DFT results

## clean Ag(111) single-crystal surface, ordered monolayer of the alcohol C10H5F17O (R-OH → RO* + ½ H2, R = 1H,1H,2H,2H-perfluorodecyl), coverage 2.32 molecules nm⁻², 1 per surface cell
rev-vdW-DF2 results
remark: this kind of calculation missed its lab check; such tilts were far too large
chain tilt angle from the surface normal: 58 degrees

## pristine (110) surface of rutile SnO2, ordered monolayer of the phosphonic acid C12H24F3O3P (R-PO(OH)2 → RPO3H* + H*, R = 12,12,12-trifluorododecyl, H* on a surface anion), coverage 2.33 molecules nm⁻², 1 per surface cell
rev-vdW-DF2 results
remark: this kind of calculation missed its lab check; sensitive to the slab's thickness; such tilts were far too large; protons moved, so the layer isn't quite the equation's product
chain tilt angle from the surface normal: 64 degrees

## 4H-SiC(0001), with one OH on each top Si atom, ordered monolayer of the aminosilane C15H33NSi (O-H* + R-SiMe2(NMe2) → O-SiMe2R* + HNMe2, R = undec-10-enyl), coverage 2.44 molecules nm⁻², 1 per surface cell
rev-vdW-DF2 results
remark: this kind of calculation missed its lab check; on the hexagonally stacked one of this polytype's two terraces; such tilts were far too large
chain tilt angle from the surface normal: 62 degrees

## clean RuAl(110), ordered monolayer of the alkyne C14H26 (R-C≡CH → RCC* + ½ H2, R = dodecyl), coverage 3.99 molecules nm⁻², 1 per surface cell
rev-vdW-DF2 results
remark: this kind of calculation missed its lab check; r2SCAN+rVV10's magnetism here may be an artefact; such tilts were far too large
chain tilt angle from the surface normal: 44 degrees

## clean Ir(111) single-crystal surface, ordered monolayer of the phosphonic acid C8H19O3P (R-PO(OH)2 → RPO3* + H2, R = octyl), coverage 5.24 molecules nm⁻², 1 per surface cell
rev-vdW-DF2 results
remark: this kind of calculation missed its lab check; such tilts were far too large
chain tilt angle from the surface normal: 25 degrees

## clean Pt(111) single-crystal surface, ordered monolayer of the phosphonic acid C11H23O3P (R-PO(OH)2 → RPO3H* + ½ H2, R = undec-10-enyl), coverage 5 molecules nm⁻², 1 per surface cell
rev-vdW-DF2 results
remark: this kind of calculation missed its lab check; such tilts were far too large; includes a rearrangement of the surface
chain tilt angle from the surface normal: 31 degrees

## bare θ-TaN(0001), ending in Ta, ordered monolayer of the carboxylic acid C11H5F17O2 (R-COOH → RCOO* + ½ H2, R = 1H,1H,2H,2H-perfluorodecyl), 2.69 molecules per nm², 1 per cell
rev-vdW-DF2 results
remark: this kind of calculation missed its lab check; such tilts were far too large; a carboxylate has bent over, and binds through its carbon too
chain tilt angle from the surface normal: 50 degrees

## bare (010) facet of the β polymorph of Ga2O3, ordered monolayer of the alcohol C8H18O (R-OH → RO* + H*, R = octyl, H* on a surface anion), coverage 1.46 molecules nm⁻², 1 per surface cell
rev-vdW-DF2 results
remark: this kind of calculation missed its lab check; such tilts were far too large; includes a rearrangement of the surface
chain tilt angle from the surface normal: 82 degrees

## clean Al(111) single-crystal surface, ordered monolayer of the thiol C11H25NS (R-SH → RS* + ½ H2, R = 11-aminoundecyl), coverage 4.84 molecules nm⁻², 1 per surface cell
rev-vdW-DF2 results
remark: this kind of calculation missed its lab check; such tilts were far too large
chain tilt angle from the surface normal: 35 degrees

## bare Ni(111), ordered monolayer of the amine C12H27N (R-NH2 → RNH2*, R = dodecyl), 3.85 molecules per nm², 1 per cell
rev-vdW-DF2 results
remark: this kind of calculation missed its lab check; such tilts were far too large
chain tilt angle from the surface normal: 52 degrees

## bare Au(111), ordered monolayer of the carboxylic acid C12H24O2 (R-COOH → RCOO* + ½ H2, R = undecyl), 4.58 molecules per nm², 1 per cell
rev-vdW-DF2 results
remark: this kind of calculation missed its lab check; such tilts were far too large; without the herringbone reconstruction
chain tilt angle from the surface normal: 37 degrees

## bare tetragonal SrTiO3(001), TiO2-ended, ordered monolayer of the thiol C12H26S (R-SH → RS* + H*, R = dodecyl, H* on a surface anion), coverage 3.3 molecules nm⁻², 1 per surface cell
rev-vdW-DF2 results
remark: this kind of calculation missed its lab check; such tilts were far too large
chain tilt angle from the surface normal: 53 degrees